Computed values

We ran ωB97X-D3(BJ) on gaseous BH(NH3)⁻ (doublet, in loosely held pieces, anion of: amminehydridoboron) (remark: the ion is at best metastable) and found that its zero-point energy is 1.131 eV, its lowest harmonic wavenumber is 146 cm-1 and its highest harmonic wavenumber is 3594 cm-1.